r2SCAN meta-GGA run on Mn2GaB2 [Cmmm] finished: reflectance at 450 nm = 43 %, reflectance at 550 nm = 46 %, reflectance at 633 nm = 45 %, reflectance at 650 nm = 46 %